Computed values

Au3Bi (#194) | DFT-r2SCAN | smallest gold–gold separation d_min: 2.86 Å | minimum gold–bismuth bond distance d_min: 3.03 Å
Sc5CuGa4 (#123) | DFT-r2SCAN | minimum scandium–copper bond distance d_min: 2.79 Å | minimum scandium–gallium bond distance d_min: 2.88 Å